monoclinic Pb₄SnSe₅ [C2/m], (100) slab, 12.4 Å film
functional: N12
CBM depth below vacuum: 3.46 eV

trigonal MnPd₂O₆ [P3̄1m], 2D slab, 1 layer
functional: rVV10
CBM depth below vacuum: 6.67 eV

cubic Ca₂RuH₆ [Fm3̄m], (111) slab, 12.3 Å film
functional: DFT (LDA)
CBM depth below vacuum: 1.73 eV

trigonal CaGeSeO₆ [P312], (112̄0) slab, 9.8 Å film
functional: rVV10
CBM depth below vacuum: 5.04 eV